Computed values

tetragonal WSi2 (space group I4/mmm) / rev-vdW-DF2 / maximum phonon frequency without non-analytical term correction (NAC) 447 cm⁻¹ / phonon zero-point energy 0.050 eV atom⁻¹ / S_vib at 298 K per mole of formula units 67.0 J/(mol K)
TaI4 (space group P-1) / rev-vdW-DF2 / maximum phonon frequency without non-analytical term correction (NAC) 195 cm⁻¹ / phonon zero-point energy 0.017 eV atom⁻¹ / S_vib at 298 K per mole of formula units 250.7 J/(mol K)
B1 ZrN / rev-vdW-DF2 / maximum phonon frequency without non-analytical term correction (NAC) 500 cm⁻¹ / phonon zero-point energy 0.061 eV atom⁻¹ / S_vib at 298 K per mole of formula units 39.2 J/(mol K)
theta-CuAl2 (space group I4/mcm) / rev-vdW-DF2 / maximum phonon frequency without non-analytical term correction (NAC) 310 cm⁻¹ / phonon zero-point energy 0.036 eV atom⁻¹ / S_vib at 298 K per mole of formula units 87.8 J/(mol K)
Pt8Al21 (space group I4_1/a) / rev-vdW-DF2 / maximum phonon frequency without non-analytical term correction (NAC) 401 cm⁻¹ / phonon zero-point energy 0.040 eV atom⁻¹ / S_vib at 298 K per mole of formula units 832.3 J/(mol K)
ε-Ti2N (space group P42/mnm) / rev-vdW-DF2 / maximum phonon frequency without non-analytical term correction (NAC) 641 cm⁻¹ / phonon zero-point energy 0.067 eV atom⁻¹ / S_vib at 298 K per mole of formula units 52.5 J/(mol K)
Ti2P (space group P-62m) / rev-vdW-DF2 / maximum phonon frequency without non-analytical term correction (NAC) 511 cm⁻¹ / phonon zero-point energy 0.047 eV atom⁻¹ / S_vib at 298 K per mole of formula units 71.5 J/(mol K)
Mo8P5 (space group Pm) / rev-vdW-DF2 / maximum phonon frequency without non-analytical term correction (NAC) 501 cm⁻¹ / phonon zero-point energy 0.046 eV atom⁻¹ / S_vib at 298 K per mole of formula units 325.3 J/(mol K)